{"formula": "WMo6", "sg": "C2/m", "xc": "PBEsol", "calculated band gap [eV]": 0.00}